Crystal; Symmetry; System; Method; Remark; E_vac − E_F [eV]
Mn6N; C2/m; (131) surface, ending in 3 Mn over N; r2SCAN; -; 4.1
ordered Hf₀.₇₅Ti₀.₂₅Si(001) surface; Pm; top layer Ti, then Si; r2SCAN; -; 3.0
BaAg₅(0001) surface; P6/mmm; top layer 3 Ag, then BaAg₂; r2SCAN; -; 4.1
Ba₂CoAuN(100) surface; P4/mmm; top layer a half layer of BaAu, then BaCoN; r2SCAN; -; 2.1
ZrNi₄Zn(110) surface; F4̄3m; top layer ZrNi₂Zn, then 2 Ni; r2SCAN; -; 4.0
NiPdSi₂(001) surface; P2₁/m; top layer Si, then Pd; r2SCAN; -; 4.6
Sb₂F₁₃(012) surface; P1̄; top layer F, then F, F, F and F; r²SCAN+rVV10; The work function lies outside the usual range, so it may be wrong; 10.1
Co2CrAl; Fm-3m; (100) surface, ending in CrAl over 2 Co; r2SCAN; -; 4.0
GdAgSi(101̄0) surface; P6̄2m; top layer a half layer of Ag, then Si; r2SCAN; -; 4.0
HfSn; P213; (110) surface, ending in Sn over HfSn; r2SCAN; -; 4.5
V₃PN(130) surface; Cmcm; top layer P, then V; r2SCAN; -; 4.1
T2-phase Ta₅GeB₂(110) surface; -; top layer a half layer of Ta, then Ta₂Ge₂; r2SCAN; -; 4.0
Ca2Cu5Al5; Pmmm; (011) surface, ending in Ca2Al2 over 2 Cu; r2SCAN; -; 3.5
La₃InTe₂(011) surface; Immm; top layer La, then In; r²SCAN+rVV10; -; 2.8
Ti₆AuGa(111) surface; Pm3̄; top layer Au, then 3 Ti; r2SCAN; -; 3.7
RhAs3; Im-3; (110) surface, ending in 2 As over Rh2As2; r2SCAN; -; 5.0